* AgBr (space group F-43m): r2SCAN meta-GGA maximum piezoelectric energy-harvesting FOM (e31,f)²/(ε_0ε_r) 3.7 GPa